ZnCa2N2 (I4/mmm) was studied in DFT-r2SCAN, where its electron effective mass equals 1.20 m0.